First-principles data

Crystal	Space group	System	Functional	Remark	Result
B33 HfPt	-	Pt_Hf⁰, 24-atom cell, Hf-rich growth conditions	mBEEF	doubtful: it includes the strain energy of another functional's geometry	formation energy E_f 4.80 eV
Ca₂RhPdSn₄ intermetallic	Amm2	-	DFT-r2SCAN	-	lattice parameter a 7.502 Å; lattice constant b 4.392 Å; c-axis lattice parameter 11.02 Å